First-principles data

crystal, space group, system, functional, remark, work function Φ [eV]
Ti₂PdN, "R3̄m, no. 166", "(112̄0) face, 8.8 Å thick film", HISS, -, 3.32
Rh8Ni, I4/mmm, "(110) surface, 16.9 Å film", HSE06, -, 5.16
Sc₄CoSb, "C2/c, no. 15", "(010) face, 12.2 Å thick film", HSE06, -, 3.38
La5SiTe4, I4/m, "(110) surface, 14.2 Å film", r2SCAN, -, 2.80
RuPS, "P2₁/c, no. 14", "(001) face, 5.4 Å thick film", MVS, -, 5.21
Fe₄B₃, "C2/c, no. 15", "(001) face, 7.4 Å thick film", r2SCAN, doubtful, 4.54
V₂Pd, "P4/nmm, no. 129", "(100) face, 4.4 Å thick film", HSE06, -, 3.96
MgY₆Ru₅, "Immm, no. 71", "(001) face, 7.2 Å thick film", r2SCAN+SOC, -, 3.67
WGe₂, -, "(101)-oriented film, around 12 angstroms thick, outermost germanium swapped out for aluminum", HSE06, -, 4.44
Ti₄Co, "I4/m, no. 87", "(100) face, 7.0 Å thick film", PBEsol, -, 3.65
WMoCr, "P4/nmm, no. 129", "(100) face, 7.6 Å thick film", LDA, -, 4.34
RuPtNiAl₃, "P4mm, no. 99", "(110) face, 4.3 Å thick film", PBEsol, -, 4.89